DFT results

crystal & space group & system & method & remark & formation enthalpy [eV/atom] \\
\hline
LuNi₄Ga₂Al intermetallic & No. 166 & - & DFT (PBEsol) & - & -0.52 \\
scandium silver hafnium selenide ScAgHfSe₄ & No. 74 & - & SCAN+rVV10 & doubtful: it includes the strain energy of another functional's geometry & -1.34 \\
ordered GaSe₀.₂₅S₀.₇₅ & No. 12 & C2/m configuration, 50% heteroatomic pairs & rev-vdW-DF2 & - & -0.69 \\
Ti2W2N3 & I4/mmm & - & PET-OMat-S (machine-learned potential) & - & -0.96 \\